DFT results

Task: estimate the r²SCAN+rVV10 result for Li2CeCuCl8 [P-1].
Answer: splitting between the top valence band and the next same-spin band 0.00 eV

Q: What does DFT-r2SCAN give for Ca3Ir3Ge8 [C2/m]?
A: The absorption cross section per unit volume of a small sphere in water from 400 to 700 nm is 14 μm²/μm³ and the absorption cross section per unit volume of a small sphere in water from 700 to 1350 nm is 4.5 μm²/μm³.

Q: What does DFT-r2SCAN give for Ca2Au6Sn3 [P-62m]?
A: The interband contribution to ε2 at 0.5 eV is 59, the interband contribution to ε2 at 0.75 eV is 52, the interband contribution to ε2 at 1 eV is 50, the interband contribution to ε2 at 1.25 eV is 32, the interband contribution to ε2 at 1.5 eV is 30 and the interband contribution to ε2 at 2 eV is 17.

Q: What does DFT-r2SCAN give for V5Mo2Rh [I4/mmm]?
A: The V/N is 14 Å³ per atom.